DFT results

Within HSE06 on r2SCAN geometries, an O atom (bonded to 4 In at 2.14 to 2.31 Å) in amorphous In-Ga-Zn oxide (In:Ga:Zn = 3:1:1) (defect-free, quenched sample 2) (remark: such values missed their lab check; a learned potential made the glass) is found to have a quadrupole coupling C_Q of ¹⁷O of 1.79 MHz.
Zn-substituted wurtzite BeO (33.3% cation-site substitution) (fully relaxed, single Be32Zn16O48 SQS, single domain) was studied in HSE06 (remark: not checked against measurements), where its elastic constant C11 equals 324 GPa, its elastic constant C12 equals 127 GPa, its elastic constant C13 equals 111 GPa, its elastic constant C33 equals 341 GPa and its elastic constant C44 equals 90 GPa.
a rutile cell of 8 TiO2 formula units in which 1 Zn and 2 Sb occupy Ti sites (most stable configuration found, fully relaxed cell, orthorhombic Imm2, parent rutile axes with a ≤ b) was studied in PBEsol on r2SCAN+rVV10 geometries (remark: not checked against measurements), where its mean Born effective charge of Ti along a equals 5.61 e, its mean Born effective charge of Ti along b equals 5.61 e, its mean Born effective charge of Ti along c equals 6.50 e, its mean Born effective charge of Sb along a equals 5.55 e, its mean Born effective charge of Sb along b equals 5.55 e and its mean Born effective charge of Sb along c equals 5.50 e.
Within r2SCAN on HSE06 geometries, a substitutional N impurity at the O site complexed with a substitutional N impurity at the O site in B4 ZnO (charge +1, spin 1/2, about C1 symmetry, nucleus: Zn with 2 O at 1.98 to 2.00 Å, 1 N at 2.10 Å and 1 Zn at 2.57 Å, 2.81 Å from the atom with the most spin) (remark: this charge is never the stable one) is found to have a quadrupole coupling eQVzz/h of ⁶⁷Zn of 21.1 MHz and a net spin on the atom (in its Voronoi cell) of 0.037 electrons.
Within HSE06-D3(BJ)//r2SCAN+rVV10, bis(ethylcyclopentadienyl)ruthenium adsorbed on a full inhibitor layer of acetic acid (bound by AcOH + OH* → C2H3O2* + H2O; 3.9 per nm²) on a-Ta2O5 slab with 4.7 surface OH per nm² (simulation cell cross-section 1.27 nm²) (remark: not checked against measurements; one patch of a glass that a learned potential made; the slab has a lower form) is found to have a molecular adsorption energy (negative if bound) of -0.91 eV.
dissociative electron attachment to gas-phase TiClI yielding Cl⁻ and TiI was studied in B2GP-PLYP-D3(BJ)//ωB97X-D3(BJ) (remark: not checked against measurements), where its thermochemical threshold energy at 0 K equals 1.54 eV.
Within rev-vdW-DF2 + harmonic transition-state theory, outward diffusion of H at the Ni/Si-terminated NiSi(111) surface (axes b < a < c, the most weakly bound atom of an adsorbed layer of 10.4 H atoms/nm² (8 per cell), with the others left on the surface, from its most stable site 2.15 to 4.3 Å deep to that up to 2.15 Å deep, no tunneling) (remark: not checked against measurements) is found to have a log10 of the rate constant in s⁻¹ (200 °C) of 9.1, a log10 of the rate constant in s⁻¹ (300 °C) of 9.8 and a log10 of the rate constant in s⁻¹ (400 °C) of 10.3.
Within harmonic transition-state theory on rev-vdW-DF2, the step in which adsorbed RhCl(PF3)2 and adsorbed AlCl2 react to give adsorbed Rh(PF3)2 and adsorbed AlCl3 on Al/Rh-terminated RhAl(110) (remark: this method missed its lab check on barriers) is found to have a log10 of the backward rate constant in s⁻¹ (300 °C, per site at unit coverages) of 7.4.
The etch step (*Si)2(*SiH)CH + HCl(g) → (*Si)(*SiH)CH2 + *SiCl (HCl breaking the C-Si back bond; C in place of the reacting Si atom) on Si(100)(2×1) with two H atoms per dimer (one on each Si) (supercell cross-section 1.18 nm²) was studied in transition-state theory on rev-vdW-DF2//r2SCAN+rVV10 (remark: r2SCAN+rVV10 missed its lab check on barriers), where its log10 of the rate of crossing the barrier in s⁻¹ (from the gas at 1 Torr, per free site, 25 °C) equals -13.3, its log10 of the rate of crossing the barrier in s⁻¹ (from the gas at 1 Torr, per free site, 250 °C) equals -6.3, its log10 of the rate of crossing the barrier in s⁻¹ (from the gas at 1 Torr, per free site, 600 °C) equals -2.5, its log10 of the rate constant of crossing the barrier in s⁻¹ (from the adsorbed state, 25 °C) equals -7.6 and its log10 of the rate constant of crossing the barrier in s⁻¹ (from the adsorbed state, 250 °C) equals 0.8.
Within r2SCAN+rVV10, pyridine adsorbed on amorphous MoO3 with 4.1 OH per nm² (a model of molybdenum's native oxide) (1.46 nm² cell) (remark: not checked against measurements; one patch of a glass that a learned potential made) is found to have a molecular adsorption energy (negative if bound) of -0.90 eV.
Within HSE06 on r2SCAN geometries, an O atom (bonded to 1 In, 1 Ga and 1 Zn at 1.83 to 2.17 Å) in InGaZnO4 with an amorphous structure (undefected host, quenched structure no. 1) (remark: such values missed their lab check; a learned potential made the glass) is found to have a quadrupole coupling C_Q of ¹⁷O of 5.80 MHz.
Within ωB97M-V/SMD//B3LYP-D4, the aqueous cleavage of the Hf-N bond of Hf(NH2)3-NHHf(NH2)3 (a cluster model of a nitrogen-rich nitride of Hf) by HF with H3O⁺ (3 further explicit waters, etchant at 1 mol/L, its parts already together, a path on which the metal first binds the new group) (remark: this method missed its lab check; the change with temperature is unreliable; the metal has fewer neighbors than in many solids, so may react far more easily than its film; the metal may hold too few waters; ωB97M-V's barriers on metals are below measured ones; forms with a further bridge, which can be much lower, were left out) is found to have a Gibbs energy barrier at 80 °C (largest rise from the reactants or any minimum reached first) of 43.5 kJ/mol and a log10 of the Eyring rate per bond in s⁻¹ (80 °C, 1 mol/L of preassociated etchant) of 6.4.
Ta diffusion via vacancies in tetragonal W2N (I41/amd) (occupying the W lattice site, associated with a missing W atom) was studied in RPBE on r2SCAN geometries (remark: the same calculation in r2SCAN missed its lab check; may be off by 1 eV or more, as the host rearranges round the W vacancy; the host's order may not be its lowest; a lower path may be missing), where its activation energy of diffusion at a fixed vacancy concentration equals 4.66 eV.
The reaction Br* + H* → HBr(g) (recombinative desorption) at two neighbouring atoms of a step's edge (C-Br and C-H) on otherwise H-passivated 4H-SiC(0001) surface with bilayer-high steps (periodic surface cell, 2.62 nm²) was studied in HSE06-D3(BJ)//r2SCAN+rVV10 (remark: r2SCAN+rVV10 missed its lab check on barriers; a spin crossing wasn't calculated; no saddle was found), where its activation barrier equals 3.42 eV.
Within optB88-vdW//rev-vdW-DF2, *SiBr3Cl → *SiBr3 + *Cl on t-MoSi2(112) (tetragonal phase, Si-terminated) (remark: not checked against measurements) is found to have a reaction energy (each species adsorbed separately) of -1.54 eV.
A substitutional B impurity at the Si site complexed with a substitutional C impurity at the Si site in β-Si3N4 (P63/m) (charge +1, Cs symmetry, local vibrational mode: the highest of 4 found about its light atoms, mainly a stretch of N-C) was studied in r2SCAN (remark: further local modes may be missing), where its isotope shift of the harmonic wavenumber (¹³C in place of ¹²C at the defect's C) equals -31.1 cm-1 and its isotope shift of the harmonic wavenumber (¹⁵N in place of ¹⁴N at an N 1.38 Å from the defect's C) equals -9.1 cm-1.
Within r2SCAN+rVV10//rev-vdW-DF2, the reaction MoCpN(CO)2* → MoCpN(CO)* + CO* on Mo(110) (remark: the same calculation in rev-vdW-DF2 missed its lab check) is found to have an activation barrier from the adsorbed reactant of 1.08 eV.
the gas-phase dissociative ionization e⁻ + SiF3(NMe2) → SiF2(NMe2)⁺ + F + 2 e⁻ was studied in r2SCAN-D4//ωB97X-D3(BJ) (remark: not checked against measurements), where its thermochemical threshold energy at 0 K equals 14.01 eV.
Within r2SCAN+rVV10 with HSE06 band edges, Mg on B's site in h-BN (P63/mmc) (remark: the host's gap may be too narrow; this method missed its lab check) is found to have a transition level above valence band (+1/0) of 1.25 eV, a transition level below conduction band (+1/0) of 4.27 eV, a transition level above valence band (0/-1) of 2.23 eV and a transition level below conduction band (0/-1) of 3.28 eV.
Within ωB97M-V//ωB97X-D3(BJ), the gas-phase dissociative ionization e⁻ + Ge(NMe2)3 → Ge(NMe2)2 + NMe2⁺ + 2 e⁻ (remark: not checked against measurements; a ground state's spin is unsure; the ion is taken intact, though it has a lower isomer) is found to have a thermochemical threshold energy at 0 K of 9.81 eV.
180° domain wall on (100) in ferroelectric orthorhombic Pca2_1 Hf0.5Zr0.5O2 with W substituted for Hf at the wall (with the tetragonal pattern reversed and the polar layers in register, cations ordered in planes that alternate along c, charge +2, defect at (0, 0, 0) of the non-polar parent's cell, one defect per 51 Å² of wall, wall moving with oxygen crossing the cation plane) was studied in r2SCAN+rVV10 (remark: not checked against measurements), where its barrier for the same area of wall without the defect equals 0.112 eV.
Within LAK on r2SCAN geometries, an O atom (bonded to 1 In and 3 Zn; 3.62 Å from the defect) at interstitial H (charge -1; as a hydroxyl; nearest metals Zn at 2.4 Å, Zn at 2.4 Å, Ga at 3.1 Å, In at 3.4 Å and Ga at 3.4 Å) in In-Ga-Zn oxide (amorphous, 1:1:4 metal atomic ratio) (remark: such values missed their lab check; a learned potential made the glass; metals trap two of the electrons, and in HSE06 such forms are almost never as stable as charge +1) is found to have a quadrupole coupling C_Q of ¹⁷O of -2.14 MHz.
Within CCSD(T)//ωB97X-D3(BJ), the formation of ZnCl and SiCl4 from ZnCl2 and SiCl3 via gas-phase abstraction (remark: the same calculation in ωB97M-V missed its lab check on activation energies; its basis overbinds saddles with such heavy atoms, so the barrier is probably too low) is found to have an activation enthalpy at 298 K (from separated reactants, doublet path) of 17.6 kJ/mol.
Within ωB97M(2)//PBE0-D3(BJ), the gas-phase reaction GaH2(NHMe) → GaH + MeNH2 (remark: not checked against measurements) is found to have an activation enthalpy at 298 K (one step) of 264.1 kJ/mol.
isolated carbon adatom on an unsupported 2H-WS2 monolayer was studied in HSE06 (remark: the same atoms are lower as another defect; not checked against measurements), where its binding energy of the free neutral atom to the sheet (positive if bound) equals 1.52 eV.
AlMe2Cl adsorbate on pristine MgO(100) (molecular adsorption, coverage 0.71 nm⁻²) was studied in r2SCAN+rVV10 (remark: not checked against measurements; counts from the monomer, though the vapour can be largely dimers), where its adsorption energy (negative if bound) equals -2.30 eV.
Within ωB97M(2) with measured sublimation enthalpies, the reaction Co(CH2CHCH2)(CO)3(g) + 1/2 H2(g) → Co(s) + 3/2 C2H4(g) + 3 CO(g), per Co atom deposited (remark: the same calculation in ωB97M-V missed its lab check) is found to have a reaction enthalpy at 298 K of 3.97 eV.
the gas-phase ion-pair formation e⁻ + AlHMe → AlMe⁺ + H⁻ + e⁻ was studied in PBE0-D3(BJ)//ωB97X-D3(BJ) (remark: not checked against measurements), where its thermochemical threshold energy at 0 K equals 9.07 eV.
Within HSE06 on r2SCAN geometries, an O atom (bonded to 3 In and 1 Zn at 2.03 to 2.31 Å) in In-Ga-Zn oxide (amorphous, 4:1:1 metal atomic ratio) (undefected host, quenched structure no. 2) (remark: such values missed their lab check; a learned potential made the glass) is found to have a quadrupole coupling C_Q of ¹⁷O of 2.87 MHz.
tetragonal LuCoGa5 (P4/mmm) (r2SCAN-optimized geometry) was studied in PBEsol, where its mean Fermi velocity equals 7.58 ×10⁵ m/s.
cubic La6Pd13Zn4 (Im-3m) (r2SCAN-optimized geometry) was studied in PBEsol + Boltzmann transport with a constant relaxation time (remark: the same calculation in r2SCAN missed its lab check on Hall coefficients for a constant mean free path), where its ordinary weak-field Hall coefficient at 295 K (negative if electron-like) equals 7.26 ×10⁻¹⁰ m³/C.
the gas-phase dissociative ionization e⁻ + MoMe3 → MoMe2 + CH3⁺ + 2 e⁻ was studied in CCSD(T)//ωB97X-D3(BJ) (remark: not checked against measurements), where its thermochemical threshold energy at 0 K equals 12.29 eV.